DFT results

We ran PET-OMat-S (machine-learned potential) on Co4PdNi [P3m1] and found that its lowest optical phonon at the zone centre (negative if imaginary) is 64.25 cm⁻¹.

When Ca2MgRh2 [P4/mbm] is calculated with PBEsol, the lowest optical phonon at the zone centre (negative if imaginary) is 68.25 cm⁻¹.

When Au3Zn [P-6m2] is calculated with SevenNet-0 (machine-learned potential), the lowest optical phonon at the zone centre (negative if imaginary) is 34.71 cm⁻¹.

We ran PBEsol on MoCoGa [F-43m] and found that its lowest optical phonon at the zone centre (negative if imaginary) is 225.4 cm⁻¹.

We ran PBEsol on In1 Ir4 Sc5 [P4/mmm, #123] and found that its lowest optical phonon at the zone centre (negative if imaginary) is 43.34 cm⁻¹.

We ran PET-OMat-S (machine-learned potential) on Cr1 V3 [P4/mmm, #123] and found that its lowest optical phonon at the zone centre (negative if imaginary) is 142.8 cm⁻¹.

When N4 O1 Sr8 [F-43m, #216] is calculated with vdW-DF-cx, the lowest optical phonon at the zone centre (negative if imaginary) is 81.40 cm⁻¹.

We ran PBEsol on As1 La1 Pt1 [P-6m2, #187] and found that its lowest optical phonon at the zone centre (negative if imaginary) is -31.61 cm⁻¹.